Calculated properties

## SiH₃OC(CH₃)(CHC(CH₃)(O))* → SiH₂OC(CH₃)(CHC(CH₃)(O))* + H* on Mo(321)
RPBE//rev-vdW-DF2 results
remark: it probably has a faster way to split
transition-state level on the energy profile, with the gas-phase reactant as zero: -1.80 eV

## reaction Ru(C6H6)(chd)* → Ru(cyclo[CH2CHCHCHCHCH])(C6H6)* + H* on Ru(0001) precovered with 3.8 NH per nm², 1.59 nm² cell, chd: 1,3-cyclohexadiene
RPBE//rev-vdW-DF2 results
remark: any barrier to entering the layer is left out
transition-state level on the energy profile, with the gas-phase reactant as zero: 1.63 eV